First-principles data

CeNiMg in P-62m
functional: SevenNet-l3i5 (machine-learned potential)
elastic tensor component C44: 28.88 GPa
Poisson's ratio νH in the Hill approximation: 0.373
polycrystalline longitudinal sound velocity: 3.777 km/s
polycrystalline shear wave velocity: 1.702 km/s
ΘD (elastic): 208.6 K